[DFT-r2SCAN] tetragonal Nb5ZnSb2 [I4/mcm, #140]: formation enthalpy = -0.29 eV/atom
[r2SCAN+U] Li5Ni3Mn2O10 [P-1]: formation enthalpy = -1.85 eV/atom
[r2SCAN+rVV10] triclinic VSe5 [P-1, #2], non-spin-polarized: volume = 24.2 Å³ per atom
[r2SCAN+U] trigonal PbMnTeO6 [P312, #149], neutral Mn vacancy (V_{Mn}): net magnetic moment of the vacancy supercell relative to the pristine supercell = 1.07 Bohr magnetons
[r2SCANh] orthorhombic Mg11Zn24GeO36 [Fmm2, #42]: calculated density = 4.85 g/cm3, energy above the convex hull of competing phases = 79 meV per atom
[r2SCAN+rVV10] monoclinic TlBi [P21/m, #11]: bulk modulus B0 = 37 GPa
[RPBE] (021) orthorhombic LiNiCu2 surface [Cmmm, #65] (remark: on (021), O next to Cu, Li and Ni, H to Cu and Ni): RPBE energy of H2O fragments coadsorbed on neighboring sites = -0.51 eV
[r2SCAN+rVV10] monoclinic Ac5Te7 [C2/m, #12]: bulk modulus B0 = 45 GPa
[DFT-r2SCAN] L10 NiCu [P4/mmm]: volume = 10.9 Å³ per atom
[DFT-r2SCAN] (112) monoclinic Cu8Au2Si surface [C2/m, #12]: E_surf = 1.27 J m⁻²
[r2SCAN+rVV10] monoclinic Pb4MnSn11Te16 [Cm, #8], anion: Te: ΔE_hydrolysis (to H2Te) = 0.27 eV per H₂O
[r2SCAN+rVV10] AgCd2GaSe2S2 [Cm]: calculated density = 5.26 g/cm3, energy above the convex hull of competing phases = 84 meV per atom, cohesive energy of the solid = 3.14 eV/atom
[r2SCAN+rVV10] rhombohedral La2InTe [R-3m, #166]: magnetization M = 0.00 Bohr magnetons per atom
[DFT-r2SCAN] (112) orthorhombic Sc2Cu2Si3 surface [Cmcm, #63]: E_surf = 1.36 J m⁻²
[DFT-r2SCAN] DyAl3 [Pm-3m] (remark: 4f moments left out): magnetization M = 0.00 Bohr magnetons per atom
[r2SCAN+rVV10] La3Pt8Ga3 [C2/m]: shear modulus = 39 GPa, modulus of elasticity = 106 GPa